Computed values

With HSE06 + transition-state theory with a kT/h prefactor, we obtain for an O dangling bond (backed by one Si) near the interface of SiO2 on the polar faces of 4H-SiC (3.3 Å into the amorphous SiO2 from interface 1, the Si face, (0001), of 4H-SiC against SiO2, total charge 0, reaction: O-H → bare O + H in a nearby bond) (remark: one path at one site in one model; the bonds that change differ from those named; not checked against measurements) a log10 of the zero-point-corrected forward rate per second (at 125 °C) of -20.7, a log10 of the zero-point-corrected forward rate per second (at 400 °C) of -6.7, a log10 of the zero-point-corrected reverse rate per second (at 125 °C) of 2.9 and a log10 of the zero-point-corrected reverse rate per second (at 400 °C) of 7.2. With HISS + transition-state theory with a kT/h prefactor, we obtain for dangling bond on a silicon atom with two Si and one O nearest neighbors, in the vicinity of the interface of the Si(001)/SiO2/HfO2 stack (0.5 Å into the Si from interface 4, the lower (001) face of Si against SiO2, total charge 0, reaction: Si-H + HCl → Si-Cl + H2) (remark: one path at one site in one model; not checked against measurements) a log10 of the zero-point-corrected forward rate per second (at 125 °C) of -1.9, a log10 of the zero-point-corrected forward rate per second (at 400 °C) of 4.4, a log10 of the zero-point-corrected reverse rate per second (at 125 °C) of -5.7 and a log10 of the zero-point-corrected reverse rate per second (at 400 °C) of 2.1. With HISS + transition-state theory with a kT/h prefactor, we obtain for three-coordinated Si defect (2 × Si, 1 × O neighbors) near the interface of Si(001) with SiO2 (1.2 Å into the Si from interface 1, total charge 0, reaction: Si-H → bare Si + H in a nearby bond) (remark: one path at one site in one model; the same calculation in HSE06 missed its lab check) a log10 of the zero-point-corrected forward rate per second (at 125 °C) of -26.9, a log10 of the zero-point-corrected forward rate per second (at 400 °C) of -10.4, a log10 of the zero-point-corrected reverse rate per second (at 125 °C) of 6.0 and a log10 of the zero-point-corrected reverse rate per second (at 400 °C) of 9.1. With HISS + transition-state theory with a kT/h prefactor, we obtain for a Si dangling bond (backed by two Si and one Ge, a centre of the Pb family) near the interface of Si0.75Ge0.25(001)/SiO2 interface with Si0.75Ge0.25 pseudomorphically strained to Si (0.9 Å into the Si0.75Ge0.25 from interface 1, total charge -1, reaction: Si-H + H in a bond of the channel → bare Si + H2) (remark: one path at one site in one model; the bonds that change differ from those named; the same calculation in HSE06 missed its lab check) a log10 of the zero-point-corrected forward rate per second (at 125 °C) of 0.1 and a log10 of the zero-point-corrected forward rate per second (at 400 °C) of 5.6. With HSE06 + transition-state theory with a kT/h prefactor, we obtain for a regular O atom near the interface of amorphous SiO2 on amorphous InGaZnO4 (4.3 Å into the amorphous InGaZnO4 from interface 2, total charge +1, reaction: O-H → H on another O, sought towards the channel's middle) (remark: one path at one site in one model; not checked against measurements) a log10 of the zero-point-corrected forward rate per second (at 125 °C) of 9.9 and a log10 of the zero-point-corrected forward rate per second (at 400 °C) of 11.3.